{"formula": "Nb2WVS8", "sg": "Pmm2", "xc": "DFT (LDA)", "remark": "doubtful", "net magnetization [μB per atom]": 0.00}
{"formula": "Cr4Co2CAs", "sg": "P-3m1", "case": "in the Cr4Zn2CAs lattice", "xc": "DFT-HSE06", "net magnetization [μB per atom]": 2.41}